Calculated properties

Formula & Symmetry & Method & Result \\
\hline
Cu2MgCdO4 & C2/m & r²SCAN & computed band-gap energy 1.19 eV \\
SrPb(SeO4)2 & I-4 & r²SCAN & modulus of elasticity in shear 23 GPa; Young's modulus E 64 GPa \\
Zr3(P2S6)2S2 & C2/m & r²SCAN+rVV10 & formation energy -0.82 eV per atom \\
Lu3CdN & Pm-3m & r²SCAN & crystallographic density Dx 10.62 g cm⁻³; cohesive energy Ec 4.77 eV per atom; DOS(EF) 0.14 per eV per atom \\